Compound	System	Method	Remark	Result
amorphous InGaZnO4 (cooled at 270 K/ps)	In atom (neighbours O at 2.04, 2.12, 2.22, 2.28 and 2.48 Å; nearest metal Ga at 2.99 Å; 2.04 Å from the defect) with the most spin in its sphere at an O vacancy (charge +1; the missing O was bonded to 2 In and 2 Zn; nearest metals Zn at 1.8 Å, In at 2.0 Å, Zn at 2.1 Å, In at 2.4 Å and Ga at 3.4 Å)	HSE06 on r²SCAN geometries	a learned potential made the glass; it may ionize in a larger cell; this form is never the stable one in HSE06	net s spin on the atom (in its PAW sphere) 0.090 electrons; net p spin on the atom (in its PAW sphere) 0.047 electrons; net d spin on the atom (in its PAW sphere) 0.007 electrons
amorphous In-Ga-Zn-O (In:Ga:Zn = 1:4:1)	Ga atom (neighbours O at 1.83, 1.88 and 1.95 Å; nearest metal Zn at 3.04 Å; 1.77 Å from the defect) with the most spin in its sphere at an O vacancy (charge +1; the missing O was bonded to 3 Ga; nearest metals Ga at 1.8 Å, Ga at 2.4 Å, Ga at 2.8 Å, Ga at 2.9 Å and Ga at 3.1 Å)	HSE06 on r²SCAN geometries	a learned potential made the glass; this form is never the stable one in HSE06	net s spin on the atom (in its PAW sphere) 0.161 electrons; net p spin on the atom (in its PAW sphere) 0.133 electrons; net d spin on the atom (in its PAW sphere) 0.003 electrons
amorphous indium zinc oxide with an atomic In:Zn ratio of 1:1	O atom (neighbours Zn at 1.96 Å (which has 4 O), In at 2.04 Å (5 O), In at 2.14 Å (5 O); 3.66 Å from the defect) at an O vacancy holding two H (charge +1; as two H on metals; the missing O was bonded to 2 In and 1 Zn; nearest metals Zn at 1.8 Å, In at 2.1 Å, In at 2.2 Å, In at 3.2 Å and In at 3.4 Å)	HSE06 on r²SCAN geometries	a learned potential made the glass; the structure isn't a minimum in HSE06; this form is never the stable one in HSE06	net s spin on the atom (in its PAW sphere) 0.001 electrons; net p spin on the atom (in its PAW sphere) 0.040 electrons
amorphous indium zinc oxide with an atomic In:Zn ratio of 2:1	In atom (neighbours O at 2.07, 2.08, 2.11, 2.27 and 2.35 Å; nearest metal In at 2.94 Å; 2.29 Å from the defect) at an O vacancy (charge +1; the missing O was bonded to 4 In; nearest metals In at 2.0 Å, In at 2.3 Å, In at 2.4 Å, In at 2.8 Å and Zn at 3.7 Å)	r²SCAN	a learned potential made the glass; the structure isn't a minimum in HSE06; it may ionize in a larger cell; this form is never the stable one in HSE06	net s spin on the atom (in its PAW sphere) 0.002 electrons; net p spin on the atom (in its PAW sphere) 0.002 electrons; net d spin on the atom (in its PAW sphere) 0.004 electrons
amorphous indium gallium oxide with an atomic In:Ga ratio of 1:2	O atom (neighbours Ga at 1.97 Å (which has 4 O), Ga at 2.02 Å (5 O), In at 2.17 Å (6 O), Ga at 2.24 Å (4 O); 2.66 Å from the defect) at an O vacancy (charge +1; the missing O was bonded to 3 Ga; nearest metals Ga at 1.6 Å, Ga at 1.9 Å, Ga at 2.2 Å, In at 3.2 Å and Ga at 3.7 Å)	HSE06 on r²SCAN geometries	a learned potential made the glass; this form is never the stable one in HSE06	net s spin on the atom (in its PAW sphere) 0.013 electrons; net p spin on the atom (in its PAW sphere) 0.100 electrons
amorphous In-Ga-Zn-O (In:Ga:Zn = 4:1:1)	H atom (neighbours Zn at 1.67 Å (which has 3 O), In at 2.14 Å (5 O); nearest O at 2.39 and 2.71 Å) at an O vacancy holding one H (charge 0; as H on metal; the missing O was bonded to 3 In and 1 Zn; nearest metals In at 1.9 Å, Ga at 1.9 Å, In at 2.5 Å, In at 3.0 Å and Zn at 3.0 Å)	LAK on r²SCAN geometries	a learned potential made the glass; the structure isn't a minimum in HSE06; it may ionize in a larger cell; this form is never the stable one in HSE06	net s spin on the atom (in its PAW sphere) 0.023 electrons
amorphous In-Ga-Zn-O (In:Ga:Zn = 2:1:2)	Zn atom (neighbours O at 1.91, 1.96, 2.11 and 2.13 Å; H at 1.68 Å; nearest metal Ga at 2.89 Å; 1.68 Å from the defect) at interstitial H (charge 0; as H on metal; nearest metals Zn at 1.7 Å, Ga at 2.0 Å, In at 2.9 Å, In at 3.0 Å and Ga at 3.2 Å)	r²SCAN	a learned potential made the glass; the structure isn't a minimum in HSE06; this form is never the stable one in HSE06	net s spin on the atom (in its PAW sphere) -0.002 electrons; net p spin on the atom (in its PAW sphere) 0.010 electrons; net d spin on the atom (in its PAW sphere) 0.081 electrons
amorphous gallium zinc oxide with an atomic Ga:Zn ratio of 1:1	O atom (neighbours Ga at 1.90 Å (which has 4 O), Zn at 1.96 Å (3 O), Zn at 1.99 Å (3 O), Zn at 2.00 Å (4 O); 2.55 Å from the defect) at an O vacancy (charge +1; the missing O was bonded to 1 Ga and 3 Zn; nearest metals Zn at 1.9 Å, Zn at 1.9 Å, Ga at 2.0 Å, Zn at 2.1 Å and Zn at 3.7 Å)	r²SCAN	a learned potential made the glass; this form is never the stable one in HSE06	net s spin on the atom (in its PAW sphere) 0.007 electrons; net p spin on the atom (in its PAW sphere) 0.051 electrons
amorphous In-Ga-Zn oxide (In:Ga:Zn = 1:2:1)	In atom (neighbours O at 2.10, 2.10, 2.11, 2.13 and 2.20 Å; nearest metal Ga at 2.98 Å; 5.59 Å from the defect) at an O vacancy holding one H (charge 0; as H on metal; the missing O was bonded to 1 In, 1 Ga and 1 Zn; nearest metals Ga at 1.8 Å, In at 2.1 Å, Zn at 2.5 Å, Ga at 2.9 Å and Zn at 3.1 Å)	HSE06 on r²SCAN geometries	a learned potential made the glass; it may ionize in a larger cell; this form is never the stable one in HSE06	net s spin on the atom (in its PAW sphere) 0.007 electrons; net p spin on the atom (in its PAW sphere) 0.004 electrons; net d spin on the atom (in its PAW sphere) 0.001 electrons
amorphous In-Ga-Zn-O (In:Ga:Zn = 2:1:1)	O atom (neighbours Ga at 1.84 Å (which has 3 O), Ga at 1.89 Å (4 O), In at 2.18 Å (6 O); 3.28 Å from the defect) at an O vacancy (charge +1; the missing O was bonded to 1 Ga and 2 Zn; nearest metals Ga at 1.8 Å, Zn at 2.0 Å, Zn at 2.8 Å, Zn at 3.0 Å and Zn at 3.3 Å)	r²SCAN	a learned potential made the glass; this form is never the stable one in HSE06	net s spin on the atom (in its PAW sphere) 0.005 electrons; net p spin on the atom (in its PAW sphere) 0.054 electrons
amorphous gallium zinc oxide with an atomic Ga:Zn ratio of 1:5	Zn atom (neighbours O at 1.96, 2.01 and 2.06 Å; nearest metal Zn at 2.77 Å; 3.25 Å from the defect) with the most spin in its sphere at an O vacancy holding one H (charge 0; as H on metal; the missing O was bonded to 4 Zn; nearest metals Zn at 1.8 Å, Zn at 1.8 Å, Zn at 2.2 Å, Zn at 2.7 Å and Zn at 3.3 Å)	LAK on r²SCAN geometries	a learned potential made the glass; it may ionize in a larger cell; this form is never the stable one in HSE06	net s spin on the atom (in its PAW sphere) 0.088 electrons; net p spin on the atom (in its PAW sphere) 0.063 electrons; net d spin on the atom (in its PAW sphere) 0.002 electrons
glassy Ga2O3	O atom (neighbours Ga at 1.85 Å (which has 4 O), Ga at 1.89 Å (5 O), Ga at 1.91 Å (3 O); 3.06 Å from the defect) at an O vacancy (charge +1; the missing O was bonded to 3 Ga; nearest metals Ga at 1.8 Å, Ga at 2.1 Å, Ga at 3.0 Å, Ga at 3.2 Å and Ga at 3.3 Å)	r²SCAN	a learned potential made the glass; this form is never the stable one in HSE06	net s spin on the atom (in its PAW sphere) 0.007 electrons; net p spin on the atom (in its PAW sphere) 0.068 electrons
amorphous In-Ga-Zn-O (In:Ga:Zn = 5:1:6)	In atom (neighbours O at 2.05, 2.08 and 2.10 Å; H at 2.24 Å; nearest metal In at 2.97 Å; 2.11 Å from the defect) at an O vacancy holding one H (charge 0; as H on metal; the missing O was bonded to 2 In and 2 Zn; nearest metals Zn at 1.9 Å, Zn at 2.1 Å, In at 2.1 Å, In at 2.3 Å and In at 3.7 Å)	LAK on r²SCAN geometries	a learned potential made the glass; this form is never the stable one in HSE06	net s spin on the atom (in its PAW sphere) 0.041 electrons; net p spin on the atom (in its PAW sphere) 0.062 electrons; net d spin on the atom (in its PAW sphere) 0.005 electrons
amorphous In-Ga-Zn-O (In:Ga:Zn = 1:3:6)	H atom (neighbours Zn at 1.82 Å (which has 3 O), Ga at 1.85 Å (4 O), In at 2.05 Å (5 O); nearest O at 2.44 and 2.51 Å) at an O vacancy holding one H (charge 0; as H on metal; the missing O was bonded to 1 In, 1 Ga and 2 Zn; nearest metals Zn at 1.7 Å, Zn at 1.9 Å, Ga at 2.2 Å, In at 2.3 Å and Zn at 2.8 Å)	HSE06 on r²SCAN geometries	a learned potential made the glass; it may ionize in a larger cell; this form is never the stable one in HSE06	net s spin on the atom (in its PAW sphere) 0.026 electrons
amorphous In-Ga-Zn-O (In:Ga:Zn = 4:2:3)	Ga atom (neighbours O at 1.81, 1.86 and 1.92 Å; nearest metal In at 2.92 Å; 1.68 Å from the defect) with the most spin in its sphere at an O vacancy (charge +1; the missing O was bonded to 1 In, 1 Ga and 1 Zn; nearest metals Ga at 1.7 Å, Zn at 1.9 Å, In at 2.1 Å, In at 3.2 Å and Ga at 3.3 Å)	r²SCAN	a learned potential made the glass; this form is never the stable one in HSE06	net s spin on the atom (in its PAW sphere) 0.114 electrons; net p spin on the atom (in its PAW sphere) 0.113 electrons; net d spin on the atom (in its PAW sphere) 0.003 electrons
amorphous In-Ga oxide (In:Ga = 1:5)	H atom (neighbours Ga at 1.61 Å (which has 4 O), Ga at 1.75 Å (4 O); nearest O at 2.38 and 2.44 Å) at an O vacancy holding one H (charge 0; as H on metal; the missing O was bonded to 3 Ga; nearest metals Ga at 1.6 Å, Ga at 1.9 Å, Ga at 2.3 Å, Ga at 3.4 Å and Ga at 3.6 Å)	HSE06 on r²SCAN geometries	a learned potential made the glass; this form is never the stable one in HSE06	net s spin on the atom (in its PAW sphere) 0.002 electrons
amorphous In-Ga-Zn-O (In:Ga:Zn = 5:1:3)	O atom (neighbours Ga at 1.92 Å (which has 4 O), Zn at 2.16 Å (5 O), In at 2.24 Å (6 O), In at 2.28 Å (6 O); 2.48 Å from the defect) at interstitial H (charge 0; as H on metal; nearest metals Zn at 1.7 Å, In at 2.7 Å, In at 2.9 Å, Zn at 2.9 Å and In at 3.5 Å)	r²SCAN	a learned potential made the glass; the structure isn't a minimum in HSE06; this form is never the stable one in HSE06	net s spin on the atom (in its PAW sphere) 0.005 electrons; net p spin on the atom (in its PAW sphere) 0.075 electrons
amorphous In-Ga-Zn oxide (In:Ga:Zn = 1:3:2)	O atom (neighbours Zn at 1.86 Å (which has 2 O), Ga at 1.87 Å (5 O), Zn at 1.97 Å (4 O); 1.79 Å from the defect) at an O vacancy holding one H (charge 0; as H on metal; the missing O was bonded to 2 Ga and 1 Zn; nearest metals Zn at 1.4 Å, Ga at 1.9 Å, Ga at 2.3 Å, Zn at 3.1 Å and Zn at 3.7 Å)	HSE06 on r²SCAN geometries	a learned potential made the glass; this form is never the stable one in HSE06	net s spin on the atom (in its PAW sphere) 0.004 electrons; net p spin on the atom (in its PAW sphere) 0.066 electrons
amorphous indium zinc oxide with an atomic In:Zn ratio of 1:2	In atom (neighbours O at 2.10, 2.17, 2.21, 2.23, 2.28 and 2.31 Å; H at 2.30 Å; nearest metal Zn at 3.03 Å; 2.3 Å from the defect) at interstitial H (charge 0; as H on metal; nearest metals Zn at 1.7 Å, Zn at 1.8 Å, In at 2.3 Å, In at 2.7 Å and Zn at 3.5 Å)	HSE06 on r²SCAN geometries	a learned potential made the glass; this form is never the stable one in HSE06	net s spin on the atom (in its PAW sphere) -0.005 electrons; net p spin on the atom (in its PAW sphere) -0.003 electrons; net d spin on the atom (in its PAW sphere) 0.002 electrons
amorphous gallium zinc oxide with an atomic Ga:Zn ratio of 5:1	Ga atom (neighbours O at 1.82, 1.84, 1.84 and 1.90 Å; H at 2.16 Å; nearest metal Ga at 2.93 Å; 2.16 Å from the defect) at interstitial H (charge 0; as H on metal; nearest metals Zn at 1.9 Å, Ga at 2.2 Å, Ga at 2.8 Å, Ga at 2.9 Å and Ga at 3.0 Å)	LAK on r²SCAN geometries	a learned potential made the glass; this form is never the stable one in HSE06	net s spin on the atom (in its PAW sphere) -0.005 electrons; net p spin on the atom (in its PAW sphere) -0.003 electrons; net d spin on the atom (in its PAW sphere) 0.011 electrons
amorphous gallium zinc oxide with an atomic Ga:Zn ratio of 2:1	O atom (neighbours Ga at 1.90 Å (which has 4 O), Ga at 1.90 Å (4 O), Ga at 1.95 Å (3 O); 2.99 Å from the defect) at an O vacancy (charge +1; the missing O was bonded to 2 Ga and 1 Zn; nearest metals Ga at 1.5 Å, Zn at 2.3 Å, Ga at 2.4 Å, Ga at 3.0 Å and Ga at 3.1 Å)	HSE06 on r²SCAN geometries	a learned potential made the glass; this form is never the stable one in HSE06	net s spin on the atom (in its PAW sphere) 0.009 electrons; net p spin on the atom (in its PAW sphere) 0.049 electrons
amorphous In-Ga-Zn oxide (In:Ga:Zn = 1:1:2)	In atom (neighbours O at 2.11, 2.12, 2.17, 2.24 and 2.31 Å; nearest metal In at 3.27 Å; 2.46 Å from the defect) at an O vacancy (charge +1; the missing O was bonded to 2 In and 2 Zn; nearest metals Zn at 1.9 Å, In at 2.0 Å, In at 2.5 Å, Zn at 3.0 Å and Ga at 3.4 Å)	HSE06 on r²SCAN geometries	a learned potential made the glass; this form is never the stable one in HSE06	net s spin on the atom (in its PAW sphere) 0.005 electrons; net p spin on the atom (in its PAW sphere) 0.005 electrons; net d spin on the atom (in its PAW sphere) 0.003 electrons